Simulation summary

## rhombohedral Cu₇Y₃Zn₂ (space group R-3m)
DFT-r2SCAN results
nearest neighbours (Cu–Zn): 2.51 Å
nearest neighbours (Cu–Cu): 2.56 Å
nearest neighbours (Y–Cu): 2.98 Å
nearest neighbours (Y–Zn): 3.00 Å

## CaO (space group P63/mmc)
DFT-r2SCAN results
bulk modulus: 94 GPa
experiment: CaO (rocksalt, Fm-3m): bulk modulus 105.9 GPa

## rhombohedral Bi₂SSe₂ (space group R3m)
r2SCAN shifted to the HSE06 gap + SOC results
refractive index at long wavelengths: 4.37
electronic permittivity: 19.1
refractive index at 589 nm: 5.23
birefringence at long wavelengths: 0.422
birefringence at 589 nm: 0.213
onset of direct absorption at 1 per μm: 0.55 eV

## monoclinic CuF₆Li (space group C2/c)
r2SCAN + SOC results
r2SCAN gap with the coupling: 0.92 eV

## cubic Cu₃F₁₂Li₄Sr (space group Im-3)
DFT-r2SCAN results
site moments (Cu): 0.76 μB
site moments (F): 0.06 μB

## TiNbGe (space group P-62m)
DFT-r2SCAN results
states at the Fermi level: 0.55 per eV per atom

## LiMnSb (space group P4/nmm)
r2SCAN shifted to the HSE06 gap results
refractive index at 589 nm (across c): 3.93
refractive index at 589 nm (along c): 3.62

## monoclinic BiGa₂In₈ (space group C2/m)
DFT-r2SCAN results
colour CIELAB (L*): 94
colour CIELAB (a*): 0.00
colour CIELAB (b*): 0.00
colour CIELAB (C*): 0.00

## cubic LaMnO₃ (space group Pm-3m)
r2SCAN+U results
mean Bader charge (La): 2.17 e
mean Bader charge (Mn): 1.80 e
mean Bader charge (O): -1.32 e

## monoclinic ClGdO₄W (space group C2/m)
DFT-r2SCAN results
bulk over shear modulus: 3.74
longitudinal sound speed: 4.16 km/s
transverse sound speed: 1.85 km/s
mean sound speed: 2.09 km/s
Debye temperature: 237 K
minimum lattice thermal conductivity: 0.64 W/(m K)

## orthorhombic Mn₂Ni₃Pt₃ (space group Pmmm)
DFT-r2SCAN results
log moment slope with log volume: 0.62
hydrostatic bulk modulus: 197 GPa

## thenardite-type Cd₂O₄Si
DFT-r2SCAN results
shear modulus: 45.5 GPa
Young's modulus: 122 GPa
Poisson ratio: 0.34
density: 6.01 g/cm³
hydrostatic bulk modulus: 123 GPa
universal anisotropy index: 0.89
experiment: bulk modulus 119.5 GPa (thenardite structure, high-pressure structure refinement)

## hexagonal PtTe₂Ti₆ (space group P-62m)
DFT-r2SCAN results
states at the Fermi level: 0.61 per eV per atom

## orthorhombic Bi₂Zr₃ (space group Pnma)
r2SCAN+rVV10 results
electrons per atom (filled shells, Zr 4d): 3.2
band centre from the Fermi level (filled shells, Zr 4d): -1.81 eV
electrons per atom (filled shells, Bi 6s): 1.6
band centre from the Fermi level (filled shells, Bi 6s): -11.62 eV
electrons per atom (filled shells, Bi 6p): 3.6
band centre from the Fermi level (filled shells, Bi 6p): -3.32 eV

## hexagonal PtYZn (space group P-62m)
DFT-r2SCAN results
resistivity times mean free path along worst axis: 20.3 ×10⁻¹⁶ Ω m²

## Sc6Zn5Si (space group Cmmm)
DFT-r2SCAN results
nearest neighbours (Sc–Zn): 2.79 Å
nearest neighbours (Sc–Si): 2.85 Å